First-principles data

When Sn<sub>3</sub>Pd<sub>2</sub> (P6<sub>3</sub>/mmc) is calculated with r2SCAN (remark: metallic, and in good metals electrons carry most of the heat), the Pugh's ratio B/G is 2.97, the P-wave velocity V<sub>P</sub> is 4.05 km s⁻¹, the shear sound velocity is 1.95 km s⁻¹, the Debye-averaged speed of sound is 2.20 km s⁻¹, the characteristic Debye temperature Θ is 235 K and the minimum lattice contribution to the thermal conductivity is 0.57 W/m-K.
We ran r2SCAN on Al<sub>3</sub>Cu<sub>2</sub>Ca<sub>4</sub> (C2/m) and found that its orbital-resolved DOS at E<sub>F</sub> for Ca 3d (eV⁻¹ per Ca atom) is 0.47, its orbital-resolved DOS at E<sub>F</sub> for Cu 3d (eV⁻¹ per Cu atom) is 0.090 and its orbital-resolved DOS at E<sub>F</sub> for Al 3p (eV⁻¹ per Al atom) is 0.43.
When C<sub>12</sub>H<sub>8</sub>Br<sub>2</sub>GeN<sub>2</sub> (C2/c) is calculated with r2SCAN+rVV10, the CBM effective mass is 3.50 m_e.
When NpAcCs<sub>2</sub>Se<sub>4</sub> (P2/m) is calculated with r2SCAN+rVV10 shifted to the HSE06 gap, the refractive index at 589 nm normal to the ab plane is 2.21, the real part of the refractive index for E ∥ a at 589 nm is 2.49 and the refractive index n<sub>b</sub> at 589 nm is 2.59.
We ran r2SCAN on Ca2NiCu3Sn4 (P-4m2) and found that its plasma frequency ω<sub>p</sub> is 5.25 eV, its r.m.s. Fermi speed is 7.14 ×10⁵ m/s, its ρλ is 13.3 ×10⁻¹⁶ Ω m², its minimum plasma energy ħω_p is 3.52 eV, its maximum Drude plasma frequency is 5.93 eV and its resistivity–mean free path product along the best axis is 10.6 ×10⁻¹⁶ Ω m².
When LiAc(CN2)2 (P21/m) is calculated with r2SCAN, the closest C–N contact distance is 1.22 Å, the closest Li–N contact distance is 2.07 Å and the closest Ac–N contact distance is 2.67 Å.
When Ce<sub>5</sub>N<sub>4</sub>F (C2/m) is calculated with r2SCAN, the mean Bader charge on cerium atoms is 1.61 e, the mean Bader charge on nitrogen atoms is -1.80 e and the mean Bader charge on fluorine atoms is -0.89 e.
When Ti<sub>3</sub>Fe<sub>9</sub>O<sub>16</sub> (P-1) is calculated with r2SCAN+U, the saturation magnetization is 0.075 T.
When PdSr<sub>2</sub>Br (P2<sub>1</sub>/m) is calculated with r2SCAN+rVV10, the orbital-resolved DOS at E<sub>F</sub> for Sr 4d (eV⁻¹ per Sr atom) is 0.46, the orbital-resolved DOS at E<sub>F</sub> for Pd 4d (eV⁻¹ per Pd atom) is 0.081 and the orbital-resolved DOS at E<sub>F</sub> for Br 4p (eV⁻¹ per Br atom) is 0.039.
We ran r2SCAN on RhAsP (P2<sub>1</sub>/c) and found that its DOS effective mass m<sub>d</sub>* of the conduction band is 3.1 m_e, its CB effective density of states at 300 K is 1.4e+20 cm^-3, its spacing of the two lowest CBs is 0.00 eV, its hole effective mass is 0.39 m_e, its valence band DOS mass is 0.51 m_e and its N<sub>V</sub> (300 K) is 9.2e+18 cm^-3.
When PdVTa (P4/nmm) is calculated with r2SCAN, the V<sub>zz</sub> at the Ta nucleus is 3.80 ×10²¹ V/m², the EFG asymmetry (Ta) is 0.00, the Ta quadrupolar coupling constant C<sub>Q</sub> (absolute value) is 291 MHz, the max. NQR freq. (Ta) is 62.4 MHz, the V<sub>zz</sub> at the V nucleus is 1.37 ×10²¹ V/m² and the EFG asymmetry (V) is 0.00.
We ran r2SCAN on La<sub>4</sub>As<sub>3</sub>O<sub>4</sub> (Amm2) and found that its absorption cross section per unit volume of a small sphere in water from 400 to 700 nm is 5.5 μm²/μm³ and its absorption cross section per unit volume of a small sphere in water from 700 to 1350 nm is 3.5 μm²/μm³.